a shorted capacitor of polar (Pca21) Hf0.5Zr0.5O2 (001) between RuAl(110) electrodes, 8 cation planes thick, ordered alloy, CsCl-type RuAl strained to fit the film, abrupt single-domain model, polarization counted from cubic fluorite, with 1/2 O removed for each outermost cation at its top interface, polarized toward the top interface by spin-polarized r2SCAN+rVV10 on geometries relaxed without spin (remark: the same calculation in HSE06 missed its lab check) → n-type SBH (polarization away from the interface) 1.66 eV, Schottky barrier for electrons Φ_Bn (P toward the contact) 1.64 eV, hole barrier height for polarization directed away from the interface 2.96 eV, hole Schottky barrier height with polarization pointing toward the interface 2.98 eV
zero-bias MIM junction of FE HfO2(111) (Pca2_1) with Ru(0001) on both sides, 6 cation planes thick, hcp Ru strained to fit the film, abrupt single-domain model, polarization counted from cubic fluorite, with 1/2 N added for each outermost cation at its top interface, polarized toward the top interface by LDA on r2SCAN+rVV10 geometries (remark: the same calculation in HSE06 missed its lab check) → n-type SBH (polarization away from the interface) 1.80 eV, Schottky barrier for electrons Φ_Bn (P toward the contact) 2.11 eV, hole barrier height for polarization directed away from the interface 2.51 eV, hole Schottky barrier height with polarization pointing toward the interface 2.20 eV